Simulation summary

formula & case & theory & remark & molecular adsorption energy (negative if bound) [eV] \\
\hline
amorphous SiO2 surface with an OH density of 4.1 nm⁻² & trimethylaluminium adsorbed on a full inhibitor layer of acetic acid (bound by AcOH + OH* → C2H3O2* + H2O; 3.4 per nm²), less one molecule per cell,, surface cell area 1.45 nm² & r2SCAN+rVV10 & not checked against measurements; one patch of a glass that a learned potential made; the slab has a lower form & -1.13 \\